## LiGeNbO5 (#62), -0.5% uniaxial deformation along [100]
DFT-PBE results
longest O bond length in the first coordination shell: 1.906 Å
average transverse strain: 0.127 %

## LaYO3 (#8), (001) plane strained biaxially by -1%
DFT (LDA) results
longest O bond length in the first coordination shell: 2.577 Å
ε⊥ (normal to the (001) plane): 0.808 %

## YVO3 (#74), +2% uniaxial deformation along [010]
DFT-PBEsol results
longest O bond length in the first coordination shell: 2.195 Å
average transverse strain: -0.510 %

## HfMoO5 (Pmn21), at 6 GPa
DFT-PBEsol results
longest O bond length in the first coordination shell: 2.014 Å
volumetric strain: -3.491 %

## Y2TaAsO8 (#8), (100) plane strained biaxially by -2%
DFT-PBE results
longest O bond length in the first coordination shell: 2.307 Å
ε⊥ (normal to the (100) plane): 2.485 %

## HfTaGeO6 (#44), at p = 5 GPa
DFT-r2SCAN results
longest O bond length in the first coordination shell: 2.559 Å
volumetric strain: -2.040 %

## W3MoO12 (#47), +1% uniaxial deformation along [100]
DFT-PBE results
longest O bond length in the first coordination shell: 1.931 Å
average transverse strain: -0.067 %

## Li4TiCO6 (C2), -2% biaxial strain in the (001) plane
DFT-r2SCAN results
longest O bond length in the first coordination shell: 1.929 Å
ε⊥ (normal to the (001) plane): 3.020 %